Within r²SCAN+rVV10, aluminum–gadolinium co-doped tetragonal HfO2 (P42/nmc), on 6.25% and 6.25% of cation sites respectively, with 3.12% of O sites vacant as compensation (stress-free, one quasi-random Hf28Al2Gd2O62 cell) (remark: this method missed its lab check; the tetragonal cell is distorted, and is tetragonal only on average) is found to have an average low-frequency dielectric constant at constant strain of 25.8, a lowest principal low-frequency permittivity at constant strain, electronic plus ionic of 22.4, an intermediate principal static dielectric constant at constant strain of 23.8 and a largest principal static relative permittivity ε^S of 31.1.
the polar Pca2₁ phase of Hf0.5Zr0.5O2 with 6.25 cat.% Tb and compensating vacancies on 1.56% of O sites (stress-free, one quasi-random Hf15Zr15Tb2O63 cell) was studied in r²SCAN, where its average low-frequency dielectric constant at constant strain equals 23.8, its clamped static relative permittivity along a (long axis) equals 20.5, its clamped static relative permittivity along b equals 25.2 and its polar-axis (c) static dielectric constant, strain-clamped equals 25.6.
centrosymmetric tetragonal P42/nmc HfO2 with S on 3.12% of the anion positions (stress-free, Hf32O62S2 cell) was studied in HSE06 (remark: the same calculation in r2SCAN+rVV10 missed its lab check; the tetragonal cell is distorted, and is tetragonal only on average), where its average low-frequency dielectric constant at constant strain equals 30.4, its lowest principal low-frequency permittivity at constant strain, electronic plus ionic equals 23.0, its intermediate principal static dielectric constant at constant strain equals 29.4 and its largest principal static relative permittivity ε^S equals 38.9.
a perovskite BaTiO3/BaZrO3 (110) superlattice (3 and 1 cation planes in turn, stress-free, space group Pmm2, pseudocubic axes a ≤ b, single domain at 0 K and fixed strain) was studied in r²SCAN+rVV10 with PBEsol's Born charges and ε∞ (remark: this method missed its lab check; the cell is polar, so this may be a frozen ferroelectric's response), where its isotropic average of the static dielectric tensor equals 130, its total (electronic + ionic) out-of-plane dielectric constant equals 145, its static dielectric constant along a equals 184, its εb(0) equals 184 and its εc(0) equals 22.9.